An In atom (with a share of the trapped electrons; neighbours O at 2.11, 2.26, 2.28 and 2.52 Å; nearest metal Ga at 2.64 Å; 2.87 Å from the defect) at interstitial H (charge -1; as a hydroxyl; nearest metals Ga at 2.4 Å, Ga at 2.4 Å, In at 2.6 Å, In at 2.7 Å and In at 2.9 Å) in a-InGaZnO₄ (cooling rate 3 K/ps) was studied in LAK on r2SCAN geometries (remark: such values missed their lab check, which had only other elements; a learned potential made the glass; metals trap two of the electrons, and in HSE06 such forms are almost never as stable as charge +1), where its nuclear quadrupole interaction constant C_Q(¹¹⁵In) equals -430 MHz and its asymmetry parameter η of the electric field gradient tensor equals 0.62.